Task: estimate the DFT (PBEsol) result for CuGa₂Te₄ in I4̄2m (started as Fmm2).
Answer: average volume per atom 28.1 A^3/atom

Q: What does SevenNet-0 (machine-learned potential) give for KB2BiO6 in R-3?
A: The average volume per atom is 14.2 A^3/atom.